First-principles data

When inverse Heusler CrFe₂Ga is calculated with r2SCAN, the lattice constant a is 5.862 Å, the density is 7.697 g/cm³, the mean distance to the nearest neighbour is 2.538 Å and the mean distance from Ga to its 8 nearest neighbours is 2.538 Å.
We ran r2SCAN on a substitutional Sr impurity at the Rb site in Cs₃RbHg₂Sn₂ [Pm, no. 6] (1 in 4) and found that its lattice constant a is 6.860 Å, its lattice constant b is 6.960 Å, its lattice constant c is 7.830 Å, its mean distance from the doped site to its 15 nearest neighbours is 4.293 Å and its change in volume per atom is -2.758 %.
When a substitutional Ir impurity at the Rh site in C15 YbRh₂ (1 in 16) is calculated with PBEsol, the lattice constant a is 7.410 Å, the mean distance from the doped site to its 6 nearest neighbours is 2.616 Å and the change in volume per atom is 0.103 %.
When a substitutional Pb impurity at the Nb site in beta-Nb₂C (1 in 18) is calculated with r2SCAN, the lattice constant a is 5.473 Å, the lattice constant c is 4.972 Å, the mean distance from the doped site to its 3 nearest neighbours is 2.475 Å and the change in volume per atom is 1.657 %.
When Hf₂CrRh [P4/mmm, no. 123] is calculated with r2SCAN, the lattice constant a is 3.218 Å and the lattice constant c is 6.525 Å.
When a sheet of Ca2MnI6 is calculated with r2SCAN, the lattice constant a is 7.625 Å and the height between the outermost atoms is 3.444 Å.
We ran r2SCAN on a substitutional Bi impurity at the Ge site (site 4 of 5) in SnGe₅ [P6₃mc, no. 186] (1 in 40) and found that its lattice constant a is 4.145 Å, its lattice constant c is 20.41 Å, its mean distance from the doped site to its 4 nearest neighbours is 2.738 Å and its change in volume per atom is 1.732 %.
We ran PBEsol on a substitutional As impurity at the S site in Li₆S₂Se [C2/m, no. 12] (1 in 8) and found that its lattice constant a is 5.774 Å, its lattice constant b is 5.777 Å, its lattice constant c is 9.186 Å, its mean distance from the doped site to its 8 nearest neighbours is 2.568 Å and its change in volume per atom is 1.789 %.
We ran r2SCAN on ZrCuGa [Imm2, no. 44] and found that its lattice constant a is 4.168 Å, its lattice constant b is 6.497 Å and its lattice constant c is 7.249 Å.
We ran PBEsol on Co₃Ag₃Cu [R3m, no. 160] and found that its lattice constant a is 2.667 Å, its lattice constant c is 45.65 Å, its density is 9.989 g/cm³, its mean distance to the nearest neighbour is 2.582 Å and its shortest distance between two atoms is 2.369 Å.
We ran r2SCAN on H substituting for O (next to 2 Cd, 1 Ga and 1 In) in CdInGaO4 [Cm] (1 in 16) and found that its lattice constant a is 11.01 Å, its lattice constant b is 6.183 Å, its lattice constant c is 6.355 Å, its mean distance from the doped site to its 4 nearest neighbours is 2.303 Å and its change in volume per atom is 1.333 %.
We ran PBEsol on Si substituting for Sn in Gd2Sn2O7 [Fd-3m] (1 in 8) and found that its lattice constant a is 10.36 Å, its mean distance from the doped site to its 6 nearest neighbours is 1.838 Å and its change in volume per atom is -2.658 %.
We ran r2SCAN on Ba₃Au [Cmcm, no. 63] and found that its lattice constant a is 4.408 Å, its lattice constant b is 15.12 Å and its lattice constant c is 11.80 Å.
We ran r2SCAN on SiGe [Pmmn, no. 59] and found that its lattice constant a is 3.907 Å, its lattice constant b is 6.460 Å and its lattice constant c is 6.772 Å.
When Ca2Pt3InAl4 [P-4m2] is calculated with r2SCAN, the lattice constant a is 4.248 Å and the lattice constant c is 10.84 Å.
We ran r2SCAN on a substitutional In impurity at the Zr site in B1 ZrN (1 in 16) and found that its lattice constant a is 4.593 Å, its mean distance from the doped site to its 6 nearest neighbours is 2.294 Å and its change in volume per atom is 0.461 %.